Calculated properties

Formula  Space group  Case  Theory  Remark  ΔE_sub [eV]
3C-AlN  -  Sc incorporated on the Al sublattice, 1 in 27  PET-OMat-S (machine-learned potential)  -  0.37
BiGe2SbTe5  R3m  Hf incorporated on the Bi sublattice, 1 in 4  optB88-vdW  doubtful: it includes the strain energy of another functional's geometry  -1.01
ordered In0.75Ga0.25As  R3m  Si incorporated on the Ga sublattice, 1 in 4  AM05  doubtful: it includes the strain energy of another functional's geometry  1.15
ordered Ga0.5Al0.5As  R3m  Be incorporated on the Al sublattice (site 2 of 2), 1 in 8  PBE  -  1.18